* decomposition of SiH₂* into SiH* and H* over the Mo/Si-terminated (110) facet of MoSi₂ in its tetragonal phase: harmonic transition-state theory on optB88-vdW//rev-vdW-DF2 (remark: the same calculation in rev-vdW-DF2 missed its lab check on barriers; only an estimate, as no saddle converged) log10 of the forward rate constant in s⁻¹ (200 °C) 12.2, log10 of the forward rate constant in s⁻¹ (300 °C) 12.3, log10 of the forward rate constant in s⁻¹ (400 °C) 12.5, log10 of the backward rate constant in s⁻¹ (300 °C, per site at unit coverages) 11.9
* wz-GaN:Li,P with 12.5% Li and 12.5% P as percentages of all cation sites, stress-free, one quasi-random Ga36Li6P6N48 cell: r²SCAN+rVV10 effective coordination number of Ga 3.8, mean bond length of Ga 1.930 Å, effective coordination number of P 3.7, mean bond length of P 1.678 Å, effective coordination number of Li 3.6, mean bond length of Li 1.997 Å
* rutile germanium oxide, ruthenium at an interstitial site (Ruᵢ), with the pure elements as reservoirs: rev-vdW-DF2 with HSE06 band edges (remark: a lower state may be missing; not checked against measurements) formation energy with Fermi level in mid gap 4.46 eV, most stable charge with Fermi level in mid gap 2 e
* amorphous SiO₂ with 4.1 OH/nm², reaction Mo(CO)6 → Mo(CO)5* + CO at a full inhibitor layer of butyltrihydroxysilane (bound by Si(nBu)(OH)3 + H* → SiC4H11O2* + H2O; 2.8 per nm²), 1.45 nm² cell, gas at 10 Pa: transition-state theory on ωB97M-V//r²SCAN+rVV10 (remark: not checked against measurements; from a constrained structure, not a true saddle; one patch of a glass that a learned potential made; the slab has a lower form; with estimated vibrations) log10 of the net rate per site in s⁻¹, ignoring competing reactions (150 °C) -13.2, log10 of the net rate per site in s⁻¹, ignoring competing reactions (250 °C) -10.4, log10 of the net rate per site in s⁻¹, ignoring competing reactions (350 °C) -8.6
* wurtzite gallium(III) nitride (P6₃mc, #186), gallium on the nitrogen site (Ga_N), charge -1, spin 1/2, about Cs symmetry: PBEsol on HSE06 geometries net spin on all the Ga atoms 0.64 electrons, net spin on all the N atoms 0.36 electrons
* polar Pca2₁ Hf₀.₅Zr₀.₅O₂ with anion-site N at 3.12% and charge-compensating O vacancies at 1.56% of the O sites, stress-free, one quasi-random Hf16Zr16O61N2 cell: r²SCAN+rVV10 mean Born effective charge of Hf 5.21 e, mean Born effective charge of Zr 5.28 e, mean Born effective charge of O -2.65 e, mean Born effective charge of N -3.11 e
* amorphous InGaZnO_x (In/Ga/Zn molar ratio 10/1/1), In atom (bonded to 5 O; 3.88 Å from the defect) at an O vacancy (charge 0; the missing O was bonded to 3 In; nearest metals In at 1.3 Å, In at 1.9 Å, In at 2.5 Å, In at 3.6 Å and In at 3.6 Å): r²SCAN (remark: such values missed their lab check, which had only other elements; a learned potential made the glass; includes a lasting rearrangement of the glass) quadrupole coupling C_Q of ¹¹⁵In 138 MHz, field-gradient asymmetry η 0.88
* bare Mo(110) surface, reaction MoCp2H2 → MoH(C5H5)2* + H* (MoCp2H2 = bis(cyclopentadienyl)dihydridomolybdenum) at a full inhibitor layer of acetic acid (bound by AcOH → C2H3O* + O* + ½ H2; 3.9 per nm²), less one molecule per cell,, 1.54 nm² cell: r²SCAN+rVV10 (remark: not checked against measurements; a higher saddle may lie on the way; an unconfirmed saddle; the inhibitors move aside, over an unknown barrier) transition-state energy (relative to the separated reactants) -0.55 eV, activation barrier (from the adsorbed state) 0.64 eV, shift of the transition-state energy by the inhibitor (inhibited less uninhibited surface, each at its best site) 2.72 eV
* Ti(NH₂)F₄* → TiF₄* + NH₂* on N/Ti-terminated TiN(100): rev-vdW-DF2 (remark: this method missed its lab check) activation barrier from the adsorbed reactant 1.24 eV
* an isolated pair of neutral Ba and La atoms, lowest electronic state found: scalar-relativistic r²SCAN energy of the next electron configuration found above the lowest (0.35 Å apart) 0.80 eV, energy of the next electron configuration found above the lowest (0.4 Å apart) 0.31 eV, energy of the next electron configuration found above the lowest (0.45 Å apart) 0.98 eV, energy of the next electron configuration found above the lowest (0.7 Å apart) 0.15 eV, energy of the next electron configuration found above the lowest (0.8 Å apart) 0.76 eV, energy of the next electron configuration found above the lowest (1.2 Å apart) 0.57 eV
* diamond (carbon), divacancy (V2) (v_C–v_C), charge +1, spin 1/2, about Cs symmetry, nucleus: C with 3 C at 1.49 to 1.51 Å, with the most spin, mean of 2 alike: HSE (remark: may be spin-contaminated) principal ¹³C hyperfine value (smallest in size) 111 MHz, principal ¹³C hyperfine value (middle in size) 112 MHz, principal ¹³C hyperfine value (largest in size) 246 MHz, core-polarization part of the isotropic ¹³C hyperfine coupling -51.0 MHz
* a-InGaZnO₄ (cooling rate 270 K/ps), In atom (neighbours O at 2.07, 2.07, 2.18, 2.21, 2.43 and 2.43 Å; nearest metal Zn at 2.93 Å; 7.57 Å from the defect) at an O vacancy holding one H (charge 0; as H on metal; the missing O was bonded to 2 In and 2 Zn; nearest metals Zn at 1.7 Å, Zn at 1.7 Å, In at 2.7 Å, Ga at 3.0 Å and In at 3.2 Å): HSE06 on r²SCAN geometries (remark: not checked against measurements; a learned potential made the glass; the structure isn't a minimum in HSE06; it may ionize in a larger cell; this method's Ga and In couplings were 30 to 70% too small in two measured radicals; the isotropic part lacks core polarization; this form is never the stable one in HSE06) isotropic ¹¹⁵In hyperfine coupling 33.1 MHz, principal ¹¹⁵In hyperfine value (smallest in size) 32.5 MHz, principal ¹¹⁵In hyperfine value (middle in size) 32.8 MHz, principal ¹¹⁵In hyperfine value (largest in size) 34.1 MHz
* β-Si3N4 (P63/m), Re on Si's site, net spin 1 μB at charge 0 and 0 μB at charge -1: HISS (remark: such barriers missed their lab check, and real ones can be far lower) classical capture barrier from the configuration-coordinate curves (electron capture at charge 0) 1.38 eV, Marcus capture barrier (electron capture at charge 0) 1.33 eV
* amorphous InGaZnO_x (In/Ga/Zn molar ratio 1/1/2), Zn atom (neighbours O at 1.88, 1.91 and 1.97 Å; nearest metal Ga at 2.88 Å; 2.0 Å from the defect) at an O vacancy (charge +1; the missing O was bonded to 1 Ga and 3 Zn; nearest metals Ga at 1.6 Å, Zn at 2.0 Å, Zn at 2.1 Å, Zn at 2.3 Å and Zn at 3.3 Å): LAK on r²SCAN geometries (remark: a learned potential made the glass; this form is never the stable one in HSE06) net s spin on the atom (in its PAW sphere) 0.003 electrons, net p spin on the atom (in its PAW sphere) 0.017 electrons, net d spin on the atom (in its PAW sphere) 0.019 electrons
* cyclo[CCHCHCHCH] adsorbed on Ni/Si-terminated NiSi(111): rev-vdW-DF2 shortest bond from adsorbate C to surface Si 1.90 Å, shortest bond from adsorbate C to surface Ni 2.16 Å, longest C-C bond length within the adsorbate 1.52 Å, longest C-H bond length within the adsorbate 1.10 Å
* clean Si(100)-p(2×2) with buckled dimers, Cl atom (bonded to Si of the surface) of the adsorbed product of the step SiMe3Cl → SiMe3* + Cl*, coverage 0.85 per nm²: r²SCAN on r²SCAN+rVV10 geometries (remark: the product may have lower forms) Bader charge of Cl (ground state) -0.77 e, Bader charge of Cl (with the core hole, counting its charge) -0.04 e, adsorbate's gain of Bader electrons with the core hole (which overstates the charge transfer) 0.18